First-principles data

4H-SiC (space group P6<sub>3</sub>mc, no. 186), substitutional Fe impurity at the C site (Fe<sub>C</sub>), 4H, C(k) site, q = +1, 1 unpaired electron, off-site Fe resembling an interstitial next to a vacancy, phonon scattering by free carriers neglected, 1e20 defects/cm³, orientationally averaged by HSE06 (partly with r2SCAN force constants) + T-matrix and Boltzmann transport (remark: the same calculation in r2SCAN missed its lab check on dopants that give free carriers; the defect's scattering is probably a little low; leaves out scattering by the defect's spin or reorientation; may not be converged in the phonon mesh; from a small supercell, whose images affect the defect strongly) => lattice thermal conductivity at 300 K (with only the defect's force-constant change) 196 W/(m K)